Calculated properties

compound, space group, functional, result, observed
yavapaiite-type BaGe(PO₄)₂, "C2/m, no. 12", r²SCAN shifted to the HSE06 gap, refractive index at 589 nm (nearly perpendicular to the bc plane) 1.66; refractive index at 589 nm (along b) 1.66; refractive index at 589 nm (at 3° from c) 1.69, -
BaGe₂P₂, "P4₂mc, no. 105", r²SCAN shifted to the HSE06 gap, refractive index at 589 nm (across c) 4.27; refractive index at 589 nm (along c) 3.97, -
cesium rubidium rhodium oxide Cs₂RbRhO₂, "Pnnm, no. 58", r²SCAN+rVV10 shifted to the HSE06 gap, refractive index at 589 nm (along a) 2.14; refractive index at 589 nm (along b) 2.28; refractive index at 589 nm (along c) 2.26, -
C₁₀H₇CuN₇O, "P-1, no. 2", r²SCAN+rVV10 shifted to the HSE06 gap, refractive index at 589 nm (at 49° from b) 1.56; refractive index at 589 nm (at 39° from c) 1.84; refractive index at 589 nm (at 47° from b) 1.89, -
CSO₃ClF₃, "P2₁/c, no. 14", r²SCAN+rVV10 shifted to the HSE06 gap, refractive index at 589 nm (at 28° from c) 1.52; refractive index at 589 nm (along b) 1.55; refractive index at 589 nm (at 50° from a) 1.62, -
MoP₄O₁₂, "P-1, no. 2", r²SCAN+U shifted to the HSE06 gap, refractive index at 589 nm (at 58° from b) 1.70; refractive index at 589 nm (at 13° from c) 1.76; refractive index at 589 nm (at 24° from a) 1.87, -
C₆H₄Cl₂N₂NiS, "Pmma, no. 51", r²SCAN+rVV10 shifted to the HSE06 gap, refractive index at 589 nm (along a) 2.15; refractive index at 589 nm (along b) 1.78; refractive index at 589 nm (along c) 2.38, -
Sr₅Ca₃Mn₃Ti₅O₂₄, "P1, no. 1", r²SCAN+U shifted to the HSE06 gap, refractive index at 589 nm (nearly perpendicular to the bc plane) 2.45; refractive index at 589 nm (along c) 2.50; refractive index at 589 nm (at 5° from b) 2.51, -
vanadium oxide VO₂, "Cc, no. 9", r²SCAN+U shifted to the HSE06 gap, refractive index at 589 nm (at 24° from a) 2.64; refractive index at 589 nm (at 22° from c) 2.91; refractive index at 589 nm (along b) 3.56, VO2 (P21/c): refractive index = 2.51 (at 630 nm)
calcium gadolinium aluminum oxide CaGdAl₃O₇, "P2₁, no. 4", r²SCAN shifted to the HSE06 gap, refractive index at 589 nm (at 4° from a) 1.74; refractive index at 589 nm (along b) 1.75; refractive index at 589 nm (nearly perpendicular to the ab plane) 1.75, -
Li₃TeI, "P2₁/m, no. 11", r²SCAN+rVV10 shifted to the HSE06 gap, refractive index at 589 nm (at 6° from c) 2.05; refractive index at 589 nm (nearly perpendicular to the bc plane) 2.07; refractive index at 589 nm (along b) 2.07, -
ordered BiGa₀.₅Al₀.₅O₃, "P2₁/c, no. 14", r²SCAN shifted to the HSE06 gap, refractive index at 589 nm (along b) 2.47; refractive index at 589 nm (at 6° from c) 2.51; refractive index at 589 nm (nearly perpendicular to the bc plane) 2.51, -